ZnSnO2 [Imma]; SevenNet-0+D3(BJ) (machine-learned potential) (remark: without LO-TO splitting); highest phonon wavenumber at q = 0 (without LO–TO splitting): 501 cm⁻¹